| Compound | System | Theory | Remark | C_Q(¹⁰¹Ru) [MHz] |
|---|---|---|---|---|
| cubic diamond (carbon) | substitutional ruthenium dopant, charge +1, spin 1/2, about D2d symmetry, nucleus: Ru with 12 C at 1.82 to 2.58 Å, part of the defect and with the most spin | DD-PBE0 on HSE06 geometries | not checked against measurements | 198 |
| wurtzite aluminium nitride | ruthenium-for-aluminum substitution, charge -2, spin 3/2, about C3v symmetry, nucleus: Ru with 4 N at 2.16 to 2.21 Å, part of the defect and with the most spin | PBEsol on HSE06 geometries | not checked against measurements | 30.4 |